Simulation summary

1. Hf2Se3Te (C2/m), iodine incorporated on the tellurium sublattice, site fraction 1/4: rVV10 (remark: doubtful: it relaxed to a cell whose proportions differ from the given one's by over 8%) density of states within about 0.4 eV of the Fermi level 0.269 states/eV per atom
2. Au14AgAl (P4/mmm), neutral vacant gold site (site 1 of 5), periodic cell with 32 atoms: r2SCAN density of states within about 0.4 eV of the Fermi level 0.285 states/eV per atom
3. NbVFe2 (P4/mmm), tantalum incorporated on the vanadium sublattice, site fraction 1/8: r2SCAN+rVV10 (remark: doubtful) density of states within about 0.4 eV of the Fermi level 0.810 states/eV per atom, spin polarisation near the Fermi level 21.20 %, net spin moment of the cell 18.59 μB, largest spin moment on one atom 2.243 μB
4. NbPtS4 (P-3m1), chlorine incorporated on the sulfur sublattice (next to 3 Nb), site fraction 1/16: r2SCAN+D3(BJ) density of states within about 0.4 eV of the Fermi level 0.305 states/eV per atom
5. FeCo4Al3 (P4/mmm), neutral Fe vacancy, 32-atom cell: TM density of states within about 0.4 eV of the Fermi level 0.501 states/eV per atom, spin polarisation near the Fermi level -8.58 %, net spin moment of the cell 14.53 μB, largest spin moment on one atom 2.799 μB
6. Rh3Ga5 (P-1), Ge substituting for Ga (site 3 of 5), 1 in 20: PBEsol density of states within about 0.4 eV of the Fermi level 0.316 states/eV per atom
7. Y2Ga3Al3 (R-3m): optB86b-vdW density of states within about 0.4 eV of the Fermi level 0.361 states/eV per atom
8. ZrV4W (F-43m): mBEEF density of states within about 0.4 eV of the Fermi level 1.256 states/eV per atom
9. La3ZrO (Pm-3m), neutral Zr vacancy, 40-atom cell: PBEsol density of states within about 0.4 eV of the Fermi level 0.999 states/eV per atom
10. Nb11ReAl4 (P1), mid pair: PBEsol density of states within about 0.4 eV of the Fermi level 1.104 states/eV per atom, interaction energy of the pair (negative for attraction) -0.009 eV
11. Zr6CoAs2 (P31m), neutral vacant arsenic site, periodic cell with 27 atoms: AM05 density of states within about 0.4 eV of the Fermi level 1.000 states/eV per atom
12. Cu3SbSe4 (I-42m), lead incorporated on the copper sublattice (site 2 of 2), 16.7% Pb doping: LDA density of states within about 0.4 eV of the Fermi level 0.543 states/eV per atom